First-principles data

polar o-phase (Pca21) HfO2 (011) film with 8 layers of metal ions and vacuum on both sides, polar c axis, F⁻ adsorption on the positive face and H⁺ adsorption on the negative face, 1 of each per 37 Å² surface cell by r2SCAN+rVV10 (remark: not checked against measurements; sensitive to the arrangement of H; the k-mesh can miss a band edge) => electron affinity from the bulk CBM at the positive polar surface 3.72 eV, electron affinity from the bulk CBM at the negative polar surface 1.17 eV